Calculated properties

Formula & Space group & Case & Theory & Result \\
\hline
Ti2Co & I4/mmm, #139 & pressure: 8 GPa & r2SCAN+SOC & density of states within about 0.2 eV of the Fermi level 0.738 states/eV per atom; largest spin moment on one atom 1.116 μB; largest orbital moment on one atom, in size 0.034 μB \\
CsAgHfF6 & P312, #149 & +6.75% shear, axes [1-100] and [11-20] & DFT-LDA & energy relative to the unstrained cell 0.262 meV/atom; shear stress 0.128 GPa \\
MgHgZn2Se4 & P3m1, #156 & - & DFT-LDA & hole mass (harmonic mean over directions) 0.141 m_e \\
Mg5ZnSe2Te4 & P3m1 & - & DFT (PBEsol) & mean electron mass 0.15 m_e \\